DFT results

Compound & Case & Method & Shortest bond distance around Gd at the energetically preferred domain-wall site [Å] & Bader charge on Gd at the lowest-energy domain-wall site [e] & Shortest bond length of Gd in the energetically favored domain [Å] & Bader charge on Gd in the energetically favoured domain [e] \\
\hline
Gd in place of Hf at the 180° domain wall on (110) in polar orthorhombic (Pca21) Hf0.5Zr0.5O2 & with the tetragonal pattern reversed and the polar layers in register, cations ordered in planes that alternate along c, charge -1, defect at (0.5, 0.5, 0) of the non-polar parent's cell, one defect per 74 Å² of wall & r2SCAN+rVV10 & 2.17 & 2.20 & 2.17 & 2.20 \\
Gd on the Al site at the 180° domain boundary on the (21$\bar{3}$0) plane in wurtzite AlN & stepped IDB* (a kink each 2½ cells), propagating through movement of those kinks, net defect charge 0, one defect in each 82 Å² of wall & r2SCAN+rVV10 & 2.18 & 1.86 & 2.18 & 1.86 \\
Gd_Hf defect at the head-to-tail 90° (011) domain wall in Pca21 HfO$_2$ & (a,c,b) twin with b↔c, q = -1 defect at (0, 0, 0) in nonpolar parent cell coordinates, DW area 74 Å² per defect & r2SCAN+rVV10 & 2.16 & 2.20 & 2.16 & 2.20 \\